Calculations on Mg2IrAl3 (space group R-3m) with SevenNet-l3i5 (machine-learned potential) yield an E_form of -0.45 eV/atom. With DFT-r2SCAN, we obtain for CaZnF4 (space group I41/a) an E_form of -3.40 eV/atom. With MS1, we obtain for NaGaS2 (sodium gallium sulfide) (space group I4/mcm, no. 140) an E_form of -0.96 eV/atom. With DFT-HSE06, we obtain for the Hf-Au-Ag compound Hf2Au3Ag (space group P4mm, no. 99) (remark: doubtful: it includes the strain energy of another functional's geometry) an E_form of -0.43 eV/atom. With DFT-HSE06, we obtain for RuNiGaSi (ruthenium nickel gallium silicide) (space group Pmmm, no. 47) an E_form of -0.47 eV/atom. With DFT-HSE06, we obtain for gallia (space group R3m, no. 160) (remark: doubtful: it includes the strain energy of another functional's geometry) an E_form of -1.90 eV/atom. When Ga2O3 (β, monoclinic, C2/m) is measured, the formation enthalpy is -1089.1 kJ/mol, or -2.2576 eV/atom. Calculations on the Ti-Ta-W-Ru compound TiTaWRu3 (space group P3m1, no. 156) with optB86b-vdW yield an E_form of -0.23 eV/atom. With rev-vdW-DF2, we obtain for YBiOS2 (space group Ima2) (remark: doubtful: it includes the strain energy of another functional's geometry) an E_form of -1.79 eV/atom. With optB88-vdW, we obtain for Y2C3N6 (space group C2/m) an E_form of -1.01 eV/atom. With SG4, we obtain for Hf5SnSe12 (space group F222) an E_form of -1.07 eV/atom. Calculations on Mo3S5Te (space group P3m1, no. 156) with r2SCAN+rVV10 yield an E_form of -0.66 eV/atom. With DFT-r2SCAN, we obtain for Sr2TiZrO6 (space group C2/m) an E_form of -3.51 eV/atom. With optB88-vdW, we obtain for ZrHf2Se4Te2 (space group P3m1) an E_form of -1.30 eV/atom. With SG4, we obtain for BaCuIn (space group P-6m2) an E_form of -0.14 eV/atom. Calculations on ordered LaZnAl0.5Ga0.5 (space group Cm, no. 8) with DFT-PBEsol yield an E_form of -0.48 eV/atom. Calculations on Cd2Mg4Se5Te (space group P1, no. 1) with DFT-r2SCAN yield an E_form of -1.17 eV/atom. With MACE-MPA-0+D3(BJ) (machine-learned potential), we obtain for ordered Si0.25Ge0.75S2 (space group I-42m, no. 121) an E_form of -0.45 eV/atom. Calculations on AgCu2AsTe4 (space group I-42m) with MS-B86bl (remark: doubtful: it includes the strain energy of another functional's geometry) yield an E_form of -0.03 eV/atom. Calculations on Mg2MnI6 (magnesium manganese iodide) (space group C2/m, no. 12) with r2SCAN+rVV10 yield an E_form of -1.36 eV/atom. With DFT-r2SCAN, we obtain for CuAl5O8 (space group F-43m) an E_form of -2.90 eV/atom. Calculations on Mg2Cd4S3Se3 (space group Cm) with rev-vdW-DF2 (remark: doubtful: it includes the strain energy of another functional's geometry) yield an E_form of -0.83 eV/atom. Calculations on Ge2S3Se (space group Pm) with DFT (LDA) (remark: doubtful: it includes the strain energy of another functional's geometry) yield an E_form of -0.29 eV/atom. Calculations on CdPbP2 (space group I-42d) with DFT (LDA) yield an E_form of 0.09 eV/atom. With TM, we obtain for ScTiB4 (scandium titanium boride) (space group P6/mmm, no. 191) (SL with (m, n) = (2, 2)) an E_form of -1.01 eV/atom. Calculations on TaWMo2As4 (tantalum tungsten molybdenum arsenide) (space group Pmm2, no. 25) with r2SCAN+D3(BJ)-ATM yield an E_form of -0.28 eV/atom. Calculations on CuF6Te (space group Fm-3m, no. 225) with SevenNet-0 (machine-learned potential) yield an E_form of -1.81 eV/atom. With DFT (LDA), we obtain for ordered Ga0.2Al0.8As0.6Sb0.4 (space group R3m, no. 160) an E_form of -0.33 eV/atom. With DFT-r2SCAN, we obtain for the Sc-Zn-Ga-In compound ScZnGaIn (space group Pmmm, no. 47) an E_form of -0.43 eV/atom. With MACE-MPA-0 (machine-learned potential), we obtain for CN2OTi4 (space group P2/m, no. 10) an E_form of -1.81 eV/atom. With PET-OMat-S (machine-learned potential), we obtain for ZrAlC2 (space group P4/mmm) an E_form of -0.04 eV/atom. Calculations on ordered La2Se1.5S1.5 (space group Pmc21, no. 26) with TM (remark: doubtful: it includes the strain energy of another functional's geometry) yield an E_form of -2.22 eV/atom. With optPBE-vdW, we obtain for ScZr4Cd (space group Cmmm) an E_form of -0.05 eV/atom.